gaseous CrOBr2⁺, doublet, cation of: dibromooxochromium
functional: B2GP-PLYP-D3(BJ)//ωB97X-D3(BJ)
electronic spin-state splitting E_quartet − E_doublet: 0.29 eV

a-HfO2 slab with 6.7 surface OH per nm², reaction O-[C4H12NSi]* + Hf(OtBu)4 → O-Hf(OtBu)3* + [C4H12NSi]OtBu (Hf(OtBu)4 = tetrakis(tert-butoxo)hafnium) at a full inhibitor layer of bis(dimethylamino)dimethylsilane (bound by SiMe2(NMe2)2 + H* → SiC4H12N* + C2H7N; 1.7 per nm²), at a gas pressure of 10 Pa, in a 1.19 nm² simulation cell
functional: transition-state theory on ωB97M-V//r2SCAN+rVV10
remark: not checked against measurements; crowded by its periodic images; from a constrained structure, not a true saddle; one patch of a glass that a learned potential made; with estimated vibrations
base-10 logarithm of the unimolecular rate constant from the adsorbed state in s⁻¹ at 250 °C: -8.8

diamond cubic Si [Fd-3m], B on Si's site next to Pt on Si's site, charge 0, spin 1/2, about C3v symmetry, nucleus: Si with 3 Si at 2.37 to 2.39 Å and 1 Pt at 2.38 Å, 3.9 Å from the atom with the most spin, mean of 3 alike
functional: r2SCAN on HSE06 geometries
spin-up minus spin-down electron count in the atom's Voronoi cell: 0.036 electrons

cassiterite (SnO2), substitutional sodium on the tin site (NaSn), defect charge -3, conc. 1E20 cm-3, w/o free-carrier scattering, directional avg.
functional: PBEsol (partly with r2SCAN force constants) + T-matrix and Boltzmann transport
remark: the same calculation in r2SCAN missed its lab check on dopants that give free carriers; the defect's scattering is probably a little low; the change in the bonds probably reaches beyond the atoms calculated
lattice thermal conductivity (LTC) at T = 200 K: 38.9 W m⁻¹ K⁻¹
lattice thermal conductivity (LTC) at T = 400 K: 20.6 W m⁻¹ K⁻¹
lattice thermal conductivity (LTC) at T = 600 K: 14.1 W m⁻¹ K⁻¹

4H-SiC, substitutional iron on the carbon site (FeC), at the 2a Wyckoff position with 4 Si nearest neighbours, average distance 1.89 Å
functional: hybrid DFT (HSE06)
nearest-neighbor Fe-C distance (charge state +3): 2.05 angstrom
off-center displacement of Fe (charge state +3): 1.48 angstrom
nearest-neighbor Fe-Si distance (charge state +2): 2.16 angstrom
off-center displacement of Fe (charge state +2): 1.01 angstrom
nearest-neighbor Fe-Si distance (charge state +1): 2.09 angstrom
off-center displacement of Fe (charge state +1): 1.11 angstrom

AlCl3 adsorbed on fluorinated MgO(111), with 13.1 bridging F per nm², adsorbed without dissociation, 1.09/nm²
functional: ωB97M-V//r2SCAN+rVV10
remark: not checked against measurements
adsorption energy relative to ½ Al2Cl6: 0.06 eV

H-Ge(100) surface (2×1, 1 H on each dimer atom), etch step (*Ge)2(*GeH)GeH + HCl(g) → (*Ge)2(*GeH)GeCl + H2(g) (HCl replacing H), A_cell = 1.28 nm²
functional: RPBE//r2SCAN+rVV10
remark: not checked against measurements
adsorption energy E_ads before reaction (negative = exothermic): 0.14 eV
relative energy of the separated products (separated reactants = 0): -0.55 eV
reaction energy from separated reactants to adsorbed products: -0.54 eV
E_des of the gaseous product: -0.02 eV

gaseous Mo(MeCp)(NO), name: (methylcyclopentadienyl)(nitrosyl)molybdenum
functional: binary-encounter-Bethe (BEB) theory on Hartree-Fock orbitals with an ωB97M-V threshold
remark: not checked against measurements; its ionization threshold is unsure; Hartree-Fock's electronic state may differ from DFT's; a ground state's spin is unsure
total electron impact ionisation cross-section at 8 eV: 0.244 Å²
total electron impact ionisation cross-section at 10 eV: 0.702 Å²
total electron impact ionisation cross-section at 12 eV: 1.86 Å²
total electron impact ionisation cross-section at 15 eV: 3.72 Å²
total electron impact ionisation cross-section at 20 eV: 7.72 Å²
total electron impact ionisation cross-section at 30 eV: 13.9 Å²

argutite (GeO2), substitutional fluorine on the oxygen site paired with an oxygen vacancy (FO–VO), most stable configuration of each charge state
functional: DFT (r2SCAN)
remark: not checked against measurements
lowest principal elastic dipole moment at charge +1 and EF = Ev (positive sign: defect expands the lattice): -5.1 eV
middle of the three eigenvalues of the elastic dipole P, charge state q = +1, Fermi level pinned at the VBM, P > 0 for expansion: 1.3 eV
maximum eigenvalue of the elastic dipole tensor Pij for q = +1 and EF = E_VBM (positive = expansive): 14.7 eV

amorphous ternary oxide containing indium and gallium in a mole ratio of 1 to 1, O atom (bonded to 2 In and 2 Ga at 1.82 to 2.45 Å), pristine, quenched model 1
functional: LAK on r2SCAN geometries
remark: such values missed their lab check; a learned potential made the glass
¹⁷O C_Q: -2.61 MHz

quartz (SiO2) [P3221], substitutional boron on the silicon site paired with an oxygen vacancy (BSi–VO), spin-polarized, total moment 0 μB at charge state +1 and 1 μB at charge state 0, not the lowest-energy structure but a metastable one at charge state 0
functional: DFT (r2SCAN)
remark: one vibration describes it poorly; such barriers missed their lab check, and real ones can be far lower
classical hole-capture energy barrier from the crossing of the configuration-coordinate curves, initial charge 0: 0.67 eV

Ru [P63/mmc], under uniaxial compression along [0001], all other stress components relaxed
functional: DFT (r2SCAN)
true stress in compression at 0.8% strain: 4.81 GPa
true stress in compression at 2% strain: 12.5 GPa
true stress in compression at 4% strain: 26.0 GPa
true stress in compression at 6% strain: 39.8 GPa
true stress in compression at 8% strain: 52.3 GPa
true stress in compression at 10% strain: 63.2 GPa

amorphous In-Ga-Zn oxide (In:Ga:Zn = 3:2:1), O atom (bonded to 2 In and 2 Ga; 3.37 Å from the defect) at interstitial H (charge +1; as a hydroxyl; nearest metals Ga at 2.4 Å, In at 2.6 Å, In at 2.9 Å, In at 2.9 Å and In at 3.1 Å)
functional: DFT (r2SCAN)
remark: such values missed their lab check; a learned potential made the glass; includes a lasting rearrangement of the glass
¹⁷O C_Q: -2.78 MHz
asymmetry parameter of the nuclear quadrupole interaction: 0.50

cubic Y2O3 [Ia-3], oxygen vacancy (VO), charge -1, spin 1/2, about C1 symmetry, nucleus: Y with 5 O at 2.25 to 2.37 Å, with the most spin
functional: DD-PBE0 on HSE06 geometries
spin-up minus spin-down electron count in the atom's Voronoi cell: 0.263 electrons

non-crystalline Si3N4 with 4.3 surface NH2 and 4.3 surface NH per square nanometer, reaction MoOF4 → MoOF3* + F* at a full inhibitor layer of acetic acid (bound by AcOH + NH2* → C2H3O2* + NH3; 4.3 per nm²), at a gas pressure of 10 Pa, in a 1.16 nm² simulation cell
functional: transition-state theory on HSE06-D3(BJ)//r2SCAN+rVV10
remark: not checked against measurements; from a constrained structure, not a true saddle; its edge-sharing tetrahedra may be unusually reactive; one patch of a glass that a learned potential made; other bonds change too; the product can fall back, so it assumes a further step that takes 1 s; the slab has a lower form; the true top may be higher; with estimated vibrations
base-10 logarithm of the per-site net rate in s⁻¹ at 250 °C, assuming no competing reactions: -1.2
base-10 logarithm of the per-site net rate in s⁻¹ at 400 °C, assuming no competing reactions: -3.3
base-10 logarithm of the per-site net rate in s⁻¹ at 550 °C, assuming no competing reactions: -5.0

fcc Cu Σ5 (001) twist grain boundary containing O, A = 0.64 nm² per solute
functional: DFT (r2SCAN)
remark: this method missed its lab check
segregation energy at the most stable site, relative to an interstitial site in bulk Cu (negative = favorable segregation): -0.85 eV

Zr4Al3 [P6/mmm], aluminum self-interstitial (Al_i)
functional: DFT (r2SCAN)
remark: not checked against measurements; a lower path may exist
pressure derivative of the migration enthalpy, ∂Hm/∂p, for hops along c: 1.5 Å³
Vineyard attempt frequency along c: 26 THz
unstable-mode frequency (magnitude) at the saddle point for diffusion along [001]: 2.9 THz

SiO2 on Si3N4, N atom (bonded to 1 H at 1.01 Å and 2 Si at 1.71 to 1.75 Å; 5.1 Å from the defect's centre; 2.9 Å into the amorphous Si3N4 from the interface) at an N vacancy (charge 0; spin moment 1 μB; 5.8 Å into the amorphous Si3N4 from the interface) in a stack
functional: PBEsol ΔSCF on HSE06 geometries
remark: atoms' shifts narrowly missed their lab check; one small model of the interface; atoms move off their sites
N 1s ΔBE (initial-state part, ref. mean BE inside a-Si3N4 without the defect): 0.01 eV
screening contribution to the N 1s binding-energy shift with respect to the average inside the a-Si3N4 without the defect: 0.41 eV

a-InGaZnO4 (cooling rate 270 K/ps), O atom (bonded to 1 In, 2 Ga and 1 Zn; 3.94 Å from the defect) at interstitial H (charge -1; as a hydroxyl; nearest metals Zn at 2.6 Å, In at 2.6 Å, In at 2.7 Å, Ga at 3.0 Å and In at 3.4 Å)
functional: LAK on r2SCAN geometries
remark: such values missed their lab check; a learned potential made the glass; metals trap two of the electrons, and in HSE06 such forms are almost never as stable as charge +1
¹⁷O C_Q: 3.25 MHz

clean RuAl(110) surface, N atom (in C11H22HfN3; bonded to 2 C and Hf, and to Ru of the surface) of reacted HfCp(NMe2)3 (split into C11H22HfN3 (on Al and Ru) and H (on Ru)), adsorbed at a surface density of 1.00 × 10¹⁴ per cm²
functional: PBEsol ΔSCF on r2SCAN+rVV10 geometries
remark: not checked against measurements; other products may be lower
N 1s core-level shift relative to N bonded to 2 C and Hf in gas-phase HfCp(NMe2)3, with the work function of the adsorbate-free surface added: 0.35 eV

SiH2 on the bare (001) surface of TiSi2 in the C54 structure, adsorbed without dissociation, 0.64/nm²
functional: rev-vdW-DF2
remark: not checked against measurements; the thin slab distorts; the surface is metastable, as it has a lower form
ΔE_ads (negative means binding): -3.45 eV

a-Al2O3 slab with 7.2 surface OH per nm², reaction O-H* + Ru(tmm)(CO)3 → O-Ru(CO)3(tmm·H)* (Ru(tmm)(CO)3 = tricarbonyl(trimethylenemethane)ruthenium), at a gas pressure of 10 Pa, in a 1.11 nm² simulation cell
functional: transition-state theory on HSE06-D3(BJ)//r2SCAN+rVV10
remark: r2SCAN+rVV10 missed its lab check on sticking probabilities; a lower path may exist; one patch of a glass that a learned potential made; the product can fall back, so it assumes a further step that takes 1 s; the slab has a lower form; with estimated vibrations
base-10 logarithm of the per-site net rate in s⁻¹ at 150 °C, assuming no competing reactions: -10.8
base-10 logarithm of the per-site net rate in s⁻¹ at 250 °C, assuming no competing reactions: -11.4
base-10 logarithm of the per-site net rate in s⁻¹ at 350 °C, assuming no competing reactions: -11.8
base-10 logarithm of the per-site net rate in s⁻¹ at 450 °C, assuming no competing reactions: -12.1

CuAl2 [I4/mcm], substitutional rhodium on the aluminum site (RhAl)
functional: r2SCAN + defect scattering theory
remark: not checked against measurements
orientationally averaged specific residual resistivity (dilute limit): 12.1 μΩ cm per at.%
specific residual resistivity along the a axis (dilute limit): 12.8 μΩ cm per at.%
dilute-limit defect resistivity per at.% for current along c: 10.6 μΩ cm per at.%

otherwise clean Si(001)-2×1, with one Ge atom just under the site, reaction BH2* → BH* + H* (decomposition of an adsorbed fragment; the group's H moves to a surface Si atom that is three or more bonds from its site, and its B atom bonds to a surface Si atom that is two bonds from its site) at the two atoms of one dimer (Si-BH2 and Si-H), 2.36 nm² cell
functional: HSE06-D3(BJ)//r2SCAN+rVV10
remark: not checked against measurements; the surface rearranged as it relaxed
reaction energy into the product at the optimal site identified: -0.71 eV

CoSi2 [Fm-3m], freestanding 1.24-nm-thick (100)-oriented thin film, 9 atomic planes, Si termination on each side, ordered F adsorption on the top surface at 7.1 atoms nm⁻², [011] transport at 300 K, from projections onto atom-centered spheres
functional: DFT (r2SCAN)
relative contribution of adsorbed fluorine to the ballistic conductance: 0.6 %
relative contribution of atomic layer 1 from the top (silicon) to the ballistic conductance: 7.6 %
relative contribution of atomic layer 2 from the top (cobalt) to the ballistic conductance: 18.5 %
relative contribution of atomic layer 3 from the top (silicon) to the ballistic conductance: 4.0 %
relative contribution of atomic layer 4 from the top (cobalt) to the ballistic conductance: 13.9 %
relative contribution of atomic layer 5 from the top (silicon) to the ballistic conductance: 4.2 %

reaction Mo(CH2CCH2)Cp(CO)2* → MoCp(CO)2* + CH2CCH2* on Mo(321)
functional: r2SCAN+rVV10//rev-vdW-DF2
remark: the same calculation in rev-vdW-DF2 missed its lab check; the barrier may be too low, as DFT didn't follow the whole path
activation energy (Ea) relative to the adsorbed reactant state: 1.17 eV

Zr2Al4C5 [R-3m], r²SCAN geometry
functional: HSE06 + Boltzmann transport with a constant mean free path
remark: not checked against measurements
relative resistivity change in a transverse magnetic field (orbital effect, averaged over three axes, B times mean free path of 100 T nm): 1.4 %
relative resistivity change in a transverse magnetic field (orbital effect, averaged over three axes, B times mean free path of 1000 T nm): 52 %
orbital magnetoresistance with field parallel to current (average of three axes, B times mean free path = 100 T nm): 0.49 %
orbital magnetoresistance with field parallel to current (average of three axes, B times mean free path = 1000 T nm): 8.5 %

an isolated pair of neutral H and Na atoms, lowest electronic state found
functional: scalar-relativistic r2SCAN
E(HOMO) at a distance of 0.05 Å: -4.73 eV
E(HOMO) at a distance of 0.07 Å: -4.69 eV
E(HOMO) at a distance of 0.1 Å: -4.66 eV
E(HOMO) at a distance of 0.125 Å: -4.65 eV
E(HOMO) at a distance of 0.15 Å: -4.64 eV
E(HOMO) at a distance of 0.2 Å: -4.63 eV

gaseous La(NH2)3, name: triamidolanthanum
functional: ωB97M-V//ωB97X-D3(BJ)
remark: not checked against measurements
IE_v: 8.41 eV
adiabatic ionization energy: 7.63 eV
adiabatic EA: 0.13 eV
anion VDE: 0.30 eV

In2O3 with an amorphous structure, O atom (bonded to 3 In; 2.93 Å from the defect) at interstitial H (charge +1; as a hydroxyl; nearest metals In at 2.5 Å, In at 2.5 Å, In at 2.7 Å, In at 2.8 Å and In at 2.9 Å)
functional: LAK on r2SCAN geometries
remark: such values missed their lab check; a learned potential made the glass
¹⁷O C_Q: 4.60 MHz

zinc blende CdTe [F-43m], substitutional zinc on the cadmium site (ZnCd), neutral charge state
functional: r2SCAN + T-matrix and Boltzmann transport
remark: this method missed its lab check; a lower structure may have been missed; this charge state may not be the stable one
300 K lattice thermal conductivity at a defect density of 1E17 cm-3: 6.11 W m⁻¹ K⁻¹
lattice thermal conductivity at 300 K for a defect concentration of 1 × 10¹⁸ cm⁻³: 6.11 W m⁻¹ K⁻¹
κ_lat(300 K) at a defect concentration of 1×10¹⁹ cm⁻³: 6.05 W m⁻¹ K⁻¹
phonon thermal conductivity at 300 K and a defect density of 1 × 10²⁰ cm⁻³: 5.58 W m⁻¹ K⁻¹
lattice thermal conductivity κL (300 K, 1e21 defects/cm³): 3.89 W m⁻¹ K⁻¹

amorphous In-Ga-Zn oxide (In:Ga:Zn = 4:1:1), O atom (bonded to 4 In; 3.63 Å from the defect) at interstitial H (charge -1; as a hydroxyl; nearest metals In at 2.5 Å, Zn at 2.6 Å, In at 2.7 Å, In at 2.7 Å and In at 3.0 Å)
functional: DFT (r2SCAN)
remark: not checked against measurements; a learned potential made the glass; it may ionize in a larger cell; metals trap two of the electrons, and in HSE06 such forms are almost never as stable as charge +1; without the cell's charged background, about 0.2 eV higher per unit of positive charge; with the core hole its sign may differ
O 1s binding energy shift in the initial-state approximation, relative to the O mean in the pristine film: -0.13 eV
initial-state ΔBE(O 1s) vs. the same atom without the defect: -0.16 eV